Computed values

According to PET-OMAD-S (machine-learned potential), trigonal LiLaSe2 (P-3m1, no. 164) has an elastic modulus C44 of 5.53 GPa, a νH of 0.346, a vL (polycrystal) of 2.949 km/s, a transverse elastic wave velocity in the polycrystal of 1.430 km/s and an elastic Debye temperature θD of 162.6 K. At the GFN1-xTB (tight binding) level, tetragonal Al4InP4Sb (I-4, no. 82) shows an elastic modulus C44 of 39.67 GPa, a highest zone-center phonon frequency of the computed cell of 427.1 1/cm, an excess enthalpy over a mechanical mixture of I-4 In5P4Sb and I-4 Al5P4Sb of -171.5 meV/atom, a νH of 0.320, a HV (empirical estimate) of 4.508 GPa and a vL (polycrystal) of 5.732 km/s. At the GFN1-xTB (tight binding) level, Ga3AlBP5 (R3m) shows an elastic modulus C44 of 37.48 GPa, a νH of 0.292, a HV (empirical estimate) of 5.837 GPa, a vL (polycrystal) of 6.317 km/s, a transverse elastic wave velocity in the polycrystal of 3.422 km/s and an elastic Debye temperature θD of 417.4 K. According to SevenNet-0 (machine-learned potential), defect chalcopyrite MgGa2Se4 has an elastic modulus C44 of 24.64 GPa, a highest zone-center phonon frequency of the computed cell of 251.7 1/cm, a νH of 0.277, a vL (polycrystal) of 3.608 km/s, a transverse elastic wave velocity in the polycrystal of 2.004 km/s and an elastic Debye temperature θD of 223.7 K.